Computed values

Au<sub>4</sub>La<sub>3</sub>Y<sub>3</sub> in Amm2, orthorhombic by DFT-r2SCAN → La-5d N(E<sub>F</sub>) per eV per La atom 1.18, La-4f N(E<sub>F</sub>) per eV per La atom 0.13, Y-4d N(E<sub>F</sub>) per eV per Y atom 1.09, Au-5d N(E<sub>F</sub>) per eV per Au atom 0.060
PdRu<sub>5</sub>V<sub>4</sub> in P4/mmm, tetragonal by DFT-r2SCAN → V-3d N(E<sub>F</sub>) per eV per V atom 0.99, Ru-4d N(E<sub>F</sub>) per eV per Ru atom 0.56, Pd-4d N(E<sub>F</sub>) per eV per Pd atom 0.63
Ga<sub>5</sub>Sc<sub>5</sub>Zn<sub>2</sub> in Immm, orthorhombic by DFT-r2SCAN → Sc-3d N(E<sub>F</sub>) per eV per Sc atom 0.68, Zn-3d N(E<sub>F</sub>) per eV per Zn atom 0.013, Ga-4s N(E<sub>F</sub>) per eV per Ga atom 0.022, Ga-4p N(E<sub>F</sub>) per eV per Ga atom 0.15
HfZrTiNiPd3As4 in Pm by DFT-r2SCAN → As-4p N(E<sub>F</sub>) per eV per As atom 0.057
Al<sub>2</sub>MnPd in P4/mmm, tetragonal by DFT-r2SCAN → Mn-3d N(E<sub>F</sub>) per eV per Mn atom 0.74, Pd-4d N(E<sub>F</sub>) per eV per Pd atom 0.18, Al-3p N(E<sub>F</sub>) per eV per Al atom 0.24
MnNi<sub>4</sub>Pt<sub>4</sub> in I4/mmm, tetragonal by DFT-r2SCAN → Mn-3d N(E<sub>F</sub>) per eV per Mn atom 0.32, Ni-3d N(E<sub>F</sub>) per eV per Ni atom 0.91, Pt-5d N(E<sub>F</sub>) per eV per Pt atom 0.45
Ir<sub>2</sub>Nb<sub>3</sub>Ti<sub>3</sub> in R32, rhombohedral by DFT-r2SCAN → Ti-3d N(E<sub>F</sub>) per eV per Ti atom 0.62, Nb-4d N(E<sub>F</sub>) per eV per Nb atom 0.55, Ir-5d N(E<sub>F</sub>) per eV per Ir atom 0.30
GaZrTe in P4/nmm by DFT-r2SCAN → Ga-4s N(E<sub>F</sub>) per eV per Ga atom 0.021, Ga-4p N(E<sub>F</sub>) per eV per Ga atom 0.36, Zr-4d N(E<sub>F</sub>) per eV per Zr atom 0.64, Te-5s N(E<sub>F</sub>) per eV per Te atom 0.011, Te-5p N(E<sub>F</sub>) per eV per Te atom 0.19
HfTi7N8 in Fm-3m by DFT-r2SCAN → Hf-5d N(E<sub>F</sub>) per eV per Hf atom 0.28, Ti-3d N(E<sub>F</sub>) per eV per Ti atom 0.80, N-2p N(E<sub>F</sub>) per eV per N atom 0.11
Mn<sub>12</sub>P<sub>7</sub>Ti<sub>2</sub> in P-6, hexagonal by DFT-r2SCAN → Ti-3d N(E<sub>F</sub>) per eV per Ti atom 1.12, Mn-3d N(E<sub>F</sub>) per eV per Mn atom 0.68, P-3p N(E<sub>F</sub>) per eV per P atom 0.12
Ca2Pt4CuSn3 in P-4m2 by DFT-r2SCAN → Ca-3d N(E<sub>F</sub>) per eV per Ca atom 0.31, Pt-5d N(E<sub>F</sub>) per eV per Pt atom 0.40, Cu-3d N(E<sub>F</sub>) per eV per Cu atom 0.13, Sn-5s N(E<sub>F</sub>) per eV per Sn atom 0.048, Sn-5p N(E<sub>F</sub>) per eV per Sn atom 0.55
Au<sub>3</sub>Sc<sub>4</sub>Zn in R-3m, rhombohedral by DFT-r2SCAN → Sc-3d N(E<sub>F</sub>) per eV per Sc atom 0.85, Au-5d N(E<sub>F</sub>) per eV per Au atom 0.085, Zn-3d N(E<sub>F</sub>) per eV per Zn atom 0.013
HfNiScSi<sub>2</sub> in C2/m, monoclinic by DFT-r2SCAN → Sc-3d N(E<sub>F</sub>) per eV per Sc atom 0.45, Hf-5d N(E<sub>F</sub>) per eV per Hf atom 0.57, Ni-3d N(E<sub>F</sub>) per eV per Ni atom 0.46, Si-3p N(E<sub>F</sub>) per eV per Si atom 0.18
BaPt<sub>10</sub>Y in Pmmm, orthorhombic by DFT-r2SCAN → Ba-5d N(E<sub>F</sub>) per eV per Ba atom 0.14, Y-4d N(E<sub>F</sub>) per eV per Y atom 0.20, Pt-5d N(E<sub>F</sub>) per eV per Pt atom 0.64
GaSr<sub>2</sub>Zn<sub>7</sub> in P-4m2, tetragonal by DFT-r2SCAN → Sr-4d N(E<sub>F</sub>) per eV per Sr atom 0.82, Zn-3d N(E<sub>F</sub>) per eV per Zn atom 0.008, Ga-4s N(E<sub>F</sub>) per eV per Ga atom 0.053, Ga-4p N(E<sub>F</sub>) per eV per Ga atom 0.52
AlNi<sub>9</sub>Ta<sub>2</sub> in P4/mmm, tetragonal by DFT-r2SCAN → Ta-5d N(E<sub>F</sub>) per eV per Ta atom 1.09, Ni-3d N(E<sub>F</sub>) per eV per Ni atom 0.40, Al-3p N(E<sub>F</sub>) per eV per Al atom 0.48
Nd<sub>2</sub>SnZn<sub>5</sub> in Cmcm, orthorhombic by DFT-r2SCAN → Nd-5d N(E<sub>F</sub>) per eV per Nd atom 0.89, Zn-3d N(E<sub>F</sub>) per eV per Zn atom 0.008, Sn-5s N(E<sub>F</sub>) per eV per Sn atom 0.008, Sn-5p N(E<sub>F</sub>) per eV per Sn atom 0.20
Ba<sub>2</sub>Pd<sub>2</sub>Sn in Fdd2, orthorhombic by DFT-r2SCAN → Ba-5d N(E<sub>F</sub>) per eV per Ba atom 0.096, Pd-4d N(E<sub>F</sub>) per eV per Pd atom 0.020, Sn-5s N(E<sub>F</sub>) per eV per Sn atom 0.003, Sn-5p N(E<sub>F</sub>) per eV per Sn atom 0.054
AgPbTb in P6<sub>3</sub>mc, hexagonal by DFT-r2SCAN → Tb-5d N(E<sub>F</sub>) per eV per Tb atom 0.25, Ag-4d N(E<sub>F</sub>) per eV per Ag atom 0.022, Pb-6s N(E<sub>F</sub>) per eV per Pb atom 0.004, Pb-6p N(E<sub>F</sub>) per eV per Pb atom 0.076
IrNSbSr<sub>2</sub> in P4/mmm, tetragonal by r²SCAN+rVV10 → Sr-4d N(E<sub>F</sub>) per eV per Sr atom 0.14, Ir-5d N(E<sub>F</sub>) per eV per Ir atom 0.59, Sb-5s N(E<sub>F</sub>) per eV per Sb atom 0.030, Sb-5p N(E<sub>F</sub>) per eV per Sb atom 0.82, N-2p N(E<sub>F</sub>) per eV per N atom 0.25
In<sub>3</sub>Rh<sub>9</sub>Si<sub>2</sub>Y<sub>3</sub> in P-62m, hexagonal by DFT-r2SCAN → Y-4d N(E<sub>F</sub>) per eV per Y atom 0.30, Rh-4d N(E<sub>F</sub>) per eV per Rh atom 0.45, In-5s N(E<sub>F</sub>) per eV per In atom 0.030, In-5p N(E<sub>F</sub>) per eV per In atom 0.39, Si-3p N(E<sub>F</sub>) per eV per Si atom 0.20
Ga<sub>12</sub>Sc<sub>3</sub>Zr in P4/mmm, tetragonal by DFT-r2SCAN → Sc-3d N(E<sub>F</sub>) per eV per Sc atom 0.47, Zr-4d N(E<sub>F</sub>) per eV per Zr atom 0.53, Ga-4s N(E<sub>F</sub>) per eV per Ga atom 0.11, Ga-4p N(E<sub>F</sub>) per eV per Ga atom 0.21
PtCuAu in I4mm by DFT-r2SCAN → Pt-5d N(E<sub>F</sub>) per eV per Pt atom 0.47, Cu-3d N(E<sub>F</sub>) per eV per Cu atom 0.16, Au-5d N(E<sub>F</sub>) per eV per Au atom 0.11
YPd2Cu2Ag in Imm2 by DFT-r2SCAN → Y-4d N(E<sub>F</sub>) per eV per Y atom 0.40, Pd-4d N(E<sub>F</sub>) per eV per Pd atom 0.12, Cu-3d N(E<sub>F</sub>) per eV per Cu atom 0.073, Ag-4d N(E<sub>F</sub>) per eV per Ag atom 0.022